DFT results

Q: What does r2SCAN give for rhombohedral Al4AuCu6Ga3O14 in #146?
A: The bulk modulus is 182 GPa.

Q: What does r2SCAN give for rhombohedral ordered Hf1.5Zr1.5Mo2N3S4Br2F in #146?
A: The bulk modulus is 34 GPa.

Task: estimate the r2SCAN result for Y7CuIr16O48 in P31m.
Answer: bulk modulus 148 GPa

Q: What does r2SCAN+rVV10 give for monoclinic Ni2Pd3Se5Te5 in #8?
A: The bulk modulus is 60 GPa.

Task: estimate the r2SCAN result for trigonal intermetallic PdPt5 in #164.
Answer: bulk modulus 251 GPa

Task: estimate the r2SCAN result for CoGaAl2O6 in Cm.
Answer: bulk modulus 200 GPa

Q: What does r2SCAN give for tetragonal ordered HfTaCuGeSi2Se0.5S0.5 in #129?
A: The bulk modulus is 112 GPa.

Q: What does r2SCAN give for orthorhombic beryllium gallium oxide BeGa2O4 in #62?
A: The bulk modulus is 220 GPa.

Task: estimate the r2SCAN result for cubic intermetallic V2WCr in #225.
Answer: bulk modulus 166 GPa

Task: estimate the r2SCAN result for cubic manganese nickel silicide Mn4Ni7Si6 in #229.
Answer: bulk modulus 152 GPa

Q: What does r2SCAN give for monoclinic lanthanum aluminum rhodium oxide La2AlRhO6 in #14?
A: The bulk modulus is 191 GPa.

Task: estimate the r2SCAN result for triclinic MoS24Sc22Se24Y in #1.
Answer: bulk modulus 54 GPa

Task: estimate the r2SCAN result for trigonal strontium metatantalate (SrTa2O6) in #162.
Answer: bulk modulus 105 GPa

Q: What does r2SCAN+rVV10 give for tetragonal zirconium selenide ZrSe in #109?
A: The bulk modulus is 130 GPa.

Q: What does r2SCAN give for orthorhombic N6Si2Ta2W in #63?
A: The bulk modulus is 296 GPa.

Q: What does r2SCAN+rVV10 give for orthorhombic indium aluminum nitride In2AlN3 in #44?
A: The bulk modulus is 164 GPa.